First-principles data

clean W(110) vs. a-Si₃N₄ bearing 4.3 NH₂/nm² and 4.3 NH/nm², initial uptake of tetrakis(dimethylamido)hafnium after the inhibitor (dimethylamino)trimethylsilane (100 Pa; a full layer wherever it stays), precursor at 10 Pa by transition-state theory on optB88-vdW//r2SCAN+rVV10 (no better than guessing on published processes) (remark: r2SCAN+rVV10 missed its lab check on sticking probabilities; first steps on ideal surfaces, not a film's selectivity; one patch of a glass that a learned potential made; the slab has a lower form; this approach missed its lab check on selectivity; uptake on W(110) may be too high) → log10 uptake rate on W(110) minus log10 uptake rate on Si₃N₄ at 150 °C -10.7, log10 uptake rate on W(110) minus log10 uptake rate on Si₃N₄ at 250 °C -9.0, log10 uptake rate on W(110) minus log10 uptake rate on Si₃N₄ at 350 °C -7.6
peroxo defect of charge +2 arising from hole self-trapping in noncrystalline In-Zn oxide (In:Zn molar ratio 2:1), on atoms within a few Å of an O site at the top of the valence band, originally bonded to Zn at 1.90 Å, Zn at 2.06 Å, In at 2.19 Å, In at 2.34 Å by HSE06 (relaxed in HSE06) (remark: a learned potential made the glass; not checked against measurements, and a related check on crystals missed; one site in one model) → effective two-electron correlation energy (U_eff) -0.89 eV
gaseous Zr(NEt2), name: (diethylamido)zirconium by ωB97X-D3(BJ) (remark: a ground state's spin is unsure) → Hirshfeld atomic charge of Zr 0.08 e, Hirshfeld charge of the diethylamido group -0.08 e, Hirshfeld spin density on Zr 0.99, NEt2 Hirshfeld spin population 0.01
a-InGaZnO₄ at a low density of 5.24 g/cm³, Ga atom (bonded to 4 O; 3.58 Å from the defect) at an O vacancy holding two H (charge +2; as one H on metal and a hydroxyl; the missing O was bonded to 2 Ga and 1 Zn; nearest metals Ga at 1.9 Å, Ga at 1.9 Å, Zn at 2.6 Å, In at 3.6 Å and Ga at 3.8 Å) by r²SCAN (remark: not checked against measurements; a learned potential made the glass; without the cell's charged background, about 0.2 eV higher per unit of positive charge; with the core hole its sign may differ) → ΔE_B(Ga 1s, initial state) with respect to the pristine-film Ga average 0.35 eV, initial-state Ga 1s core-level binding energy shift relative to the same atom in the defect-free structure 0.16 eV
PH₃ adsorption on Ru/Si-terminated CsCl-type RuSi(110) by rev-vdW-DF2 (remark: this method missed its lab check; some starts fell apart, so it may be short-lived) → binding energy to the surface (negative if bound) -1.46 eV
Cl-modified H-Si(111) (originally one H on each top Si, 7.8 Cl/nm² in place of H), recoil ejection of SiCl from the surface, kick along the outward normal to the group SiCl as a whole, which has 3 Si-Si bonds to the surface and whose Si lies 2.06 Å below the highest atom, 1.15 nm² cell at 0 K, one trajectory after a recoil of 8.435 eV by r2SCAN molecular dynamics → Δz of SiCl at 10.16 fs 0.51 angstrom, Δz of SiCl at 21.43 fs 1.01 angstrom, Δz of SiCl at 36.61 fs 1.55 angstrom, Δz of SiCl at 53.55 fs 2.02 angstrom, Δz of SiCl at 78.44 fs 2.55 angstrom, Δz of SiCl at 106.33 fs 3.02 angstrom
amorphous Si3N4 with 4.3 NH2 and 4.3 NH per nm², reaction NH2* + EtOH → OEt* + NH3 (EtOH = ethanol), 1.16 nm² cell by optB88-vdW//r2SCAN+rVV10 (remark: r2SCAN+rVV10 missed its lab check on barriers; its edge-sharing tetrahedra may be unusually reactive; one patch of a glass that a learned potential made; the slab has a lower form) → E_a from the adsorbed state 1.57 eV, saddle-point energy relative to the isolated reactants 0.67 eV
Cu₂O(100) with a bridging OH density of 5.6 nm⁻², as a model of the native oxide on Cu, reaction O-H* + HfCp2Me2 → O-Hf(C5H5)2Me* + CH4 (HfCp2Me2 = bis(cyclopentadienyl)dimethylhafnium), 1.43 nm² cell, gas at 10 Pa by transition-state theory on HSE06-D3(BJ)//r2SCAN+rVV10 (remark: not checked against measurements) → E_a for desorption of the gaseous product (Arrhenius, 250 °C) 0.13 eV, 250 °C desorption rate constant of the gaseous product, as log10(k/s⁻¹) 12.3
Si at the coincidence interface of Ir(111) with N-terminated TiN(111), one solute atom per 1.02 nm², matched at 16:13 surface cells, rotated by 13.9°, TiN strained by 0.8% and 0.8% by r²SCAN (remark: this method missed its lab check; an idealized interface, with no sites tried inside the TiN) → effect of solute on work of separation, per solute atom, Rice-Wang (positive = cohesion-enhancing, negative = embrittling), Ir-side fracture surface carrying the solute 0.07 eV, ΔW_sep (solute on the Ir fracture surface) 0.01 J/m^2
non-crystalline Al₂O₃ layer over a non-crystalline InGaZnO₄ underlayer, Zn atom (bonded to 3 O at 2.04 to 2.18 Å and 1 Ga at 2.41 Å; 3.4 Å from the defect's centre; 1.8 Å into the amorphous InGaZnO4 from the interface) at C on O's site with added H (charge +3; 0.3 Å into the amorphous InGaZnO4 from the interface) in a stack by r2SCAN ΔSCF on HSE06 geometries (remark: atoms' shifts narrowly missed their lab check; one small model of the interface; includes a wider rearrangement of the stack; atoms move off their sites; a lower structure may be missing) → ΔBE(Zn 2p) vs. the interior mean of defect-free amorphous InGaZnO₄ 0.67 eV
trisilylamine adsorbed on hydroxylated α-Al2O3(0001), with 15.3 bridging OH per nm², coverage 0.73 per nm², intact by RPBE-D3//r2SCAN+rVV10 (remark: not checked against measurements) → ΔE_ads (negative means binding) -0.66 eV
zirconium incorporated at one Si lattice site 2.5 Å beneath the Si-terminated (112) surface of MoSi₂ (tetragonal) by BEEF-vdW on rescaled rev-vdW-DF2 geometries (remark: the same calculation in rev-vdW-DF2 missed its lab check on pure metals) → E_sub (Zr replacing Si, solid Zr and Si as references) 1.10 eV, E_segr from a like site at 4.4 Å depth to this site (negative if exothermic) -0.24 eV
one Sb atom replacing one Si atom 0.4 Å under the Si-terminated (021) face of ZrSi₂, axes c < a < b by r2SCAN+rVV10 on rescaled rev-vdW-DF2 geometries (remark: the same calculation in rev-vdW-DF2 missed its lab check on pure metals) → Sb-on-Si defect formation energy E_f (chemical potentials: gas-phase SbH₃ − 3/2 H₂ for Sb, elemental solid for Si) -2.44 eV, E_segr from a like site at 5.3 Å depth to this site (negative if exothermic) -1.50 eV
CrB-type NbB, r2SCAN structure, axes c < a < b by HSE06 + Boltzmann transport with a constant mean free path (remark: not checked against measurements) → transverse orbital magnetoresistance Δρ/ρ at Bλ = 100 T nm (averaged over three axes) 1.3 %, transverse orbital magnetoresistance Δρ/ρ at Bλ = 1000 T nm (averaged over three axes) 48 %, longitudinal orbital magnetoresistance Δρ/ρ at Bℓ = 100 T nm, averaged over three axes 0.89 %, longitudinal orbital magnetoresistance Δρ/ρ at Bℓ = 1000 T nm, averaged over three axes 28 %
ferroelectric orthorhombic HfO₂, oxygen-site carbon (C_O), charge +1, spin 1/2, on the O site with 4 Hf at a mean 2.18 Å, about C1 symmetry, nucleus: Hf with 6 O at 2.02 to 2.35 Å and 1 C at 2.51 Å, 2.51 Å from the atom with the most spin by HSE06 (remark: the electron may be partly the host's own) → Voronoi spin population of the atom 0.039 electrons, PAW-sphere s spin population of the atom 0.001 electrons, atomic p spin population ρ_p (PAW sphere) 0.004 electrons, N_d↑ − N_d↓ in the atom's PAW sphere 0.024 electrons
the gas-phase reaction GaHI2 → GaHI + I by a collision-limit estimate on r2SCAN-D4//PBE0-D3(BJ) (remark: not checked against measurements) → upper-limit estimate of log10(k_∞ / s⁻¹) at T = 200 °C -14.8, upper-limit estimate of log10(k_∞ / s⁻¹) at T = 300 °C -9.3, upper-limit estimate of log10(k_∞ / s⁻¹) at T = 400 °C -5.4